When Li5Tl2 [R-3m] is calculated with r²SCAN (remark: metallic, and in good metals electrons carry most of the heat), the electronic thermal conductivity LσT at room temperature (Wiedemann–Franz) is 37 W/m·K, the B/G is 1.58, the longitudinal elastic wave velocity (vl) is 2.93 km s⁻¹, the shear-wave speed cs is 1.71 km s⁻¹, the Debye-averaged speed of sound is 1.90 km s⁻¹, the characteristic Debye temperature Θ is 214 K and the minimum lattice thermal conductivity κ_min is 0.50 W/m·K.

We ran r²SCAN on La₅GaAl₂ [I4/mcm, no. 140] (remark: metallic, and in good metals electrons carry most of the heat) and found that its B/G is 1.97, its longitudinal elastic wave velocity (vl) is 3.56 km s⁻¹, its shear-wave speed cs is 1.96 km s⁻¹, its Debye-averaged speed of sound is 2.18 km s⁻¹, its characteristic Debye temperature Θ is 209 K and its minimum lattice thermal conductivity κ_min is 0.43 W/m·K.